First-principles data

At the PBEsol level, HfTiNi2SiGe (space group Cm) (remark: doubtful) shows a hole conductivity effective mass (directional harmonic mean) of 0.831 m_e.
At the mTASK level, Rb2PdI6 (space group I4/m) (remark: doubtful) shows a hole conductivity effective mass (directional harmonic mean) of 1.670 m_e.
According to rev-vdW-DF2, W2Mo3S4Se6 (space group Cm) has a hole conductivity effective mass (directional harmonic mean) of 0.824 m_e.
According to PBEsol, InAl4PSb4 (space group I-4) has a hole conductivity effective mass (directional harmonic mean) of 0.200 m_e, a G_VRH of 29.62 GPa, an E_Hill of 75.70 GPa, a C11 of 90.13 GPa and a C12 of 36.86 GPa.